r2SCAN on r2SCAN+rVV10 geometries gives a Cl atom (in ClH2Si; bonded to Si) of the adsorbed product of the step SiH2Cl2 → SiH2Cl* + Cl* on bare Ta(110) (coverage 0.81 per nm²) (remark: the product may have lower forms) a Cl Bader charge (ground state) of -0.75 e, a final-state partial charge on Cl from Bader analysis, including the charge of the core hole of -0.06 e and a core-hole-induced increase in the adsorbate's Bader electron count (overestimates CT) of 0.70.